First-principles data

Ba2BiScO5 (I4mm) was studied in r2SCAN+rVV10, where its atomic volume equals 16.5 Å³/atom.

Within DFT (r2SCAN), LiLaTa2O7 (I-4m2) is found to have an atomic volume of 13.5 Å³/atom.

trigonal KNaSbF₇ (P3) was studied in r2SCAN+rVV10, where its atomic volume equals 17.6 Å³/atom.

Within r2SCAN+U, Ni3CoO4 (Cmmm) is found to have an atomic volume of 9.3 Å³/atom.

Ca4Tl3F2 (I4/mmm) was studied in r2SCAN+rVV10, where its atomic volume equals 23.4 Å³/atom.

Within DFT (r2SCAN), Cs2LiAlF6 (P-3m1) is found to have an atomic volume of 16.5 Å³/atom.

LaScBe4C4 (P4/mmm) was studied in DFT (r2SCAN), where its atomic volume equals 9.4 Å³/atom.

LiTiNi2 (Fm-3m) was studied in DFT (PBEsol), where its atomic volume equals 11.8 Å³/atom.